{"compound": "monoclinic ZrO₂", "space_group": "P2₁/c", "system": "silicon on the zirconium site paired with titanium on the zirconium site, q = 0, point group C1", "method": "RPBE at r²SCAN's lattice", "remark": "the structure may be metastable in r2SCAN", "mean separation of the defect's silicon atom from 3 neighbouring oxygen atoms [Å]": 1.665}
{"compound": "monoclinic HfO₂", "system": "niobium on the hafnium site paired with silicon on the hafnium site, q = +1, point group C1", "method": "HSE06 at r²SCAN's lattice", "mean separation of the defect's silicon atom from 3 neighbouring oxygen atoms [Å]": 1.660}
{"compound": "theta-Al₂O₃", "space_group": "C2/m", "system": "hafnium on the aluminum site paired with silicon on the aluminum site, Cs-symmetric defect, net charge 0", "method": "r2SCAN meta-GGA", "mean separation of the defect's silicon atom from 3 neighbouring oxygen atoms [Å]": 1.718, "total spin moment m_spin [μB]": 0}